DFT results

Task: estimate the DFT (r2SCAN) result for KCuPuS3 (Cmcm).
Answer: hole effective mass along the c axis 1.1 m0, hole effective mass along the a axis 4.9 m0 and hole effective mass along [010] 16 m0

Q: What does r²SCAN + spin-orbit coupling give for LaH2I (P-3m1)?
A: The spin-orbit-induced spin splitting in the valence band is 0.00 meV, the linear spin-splitting coefficient for holes is 0.00 eV Å, the spin-orbit-induced spin splitting in the conduction band is 0.00 meV and the CB spin-splitting coefficient α is 0.00 eV Å.

Q: What does r²SCAN+U give for CrCoF6 (P-1)?
A: The volume per atom is 11.6 Å3/atom.

Task: estimate the DFT (r2SCAN) result for BaSF6 (C2).
Answer: me* 2.40 m0